According to mBEEF, the (11-20) face of GeSi₃C [R-3m] (7.2 Å film) has a work function of 5.06 eV.
According to HSEsol, the (10-11) face of Sr₄In₂Ga [R-3m] (9.5 Å film) has a work function of 2.78 eV.
At the GGA-PBEsol level, the (1 1 0) face of Zn₂ZrGe₂ [Cmcm] (11.2 Å film) shows a work function of 4.53 eV.
At the HSE level, a (110) film of CaLa₄Au₅ (about 10 Å thick ({110} on the underlying cubic axes), with Li for the outermost Ca) (remark: doubtful: this k-mesh is coarse for a metal) shows a work function of 2.83 eV.